Calculated properties

Compound, Space group, Case, Method, Remark, Result
Ge5SeSnTe5, "Cm, No. 8", -, LDA, doubtful, mean electron effective mass 0.28 electron masses
Mg2Pd5Ag3Au2, Cm, at 5 GPa, TM, -, volume 15.3 Å³ per atom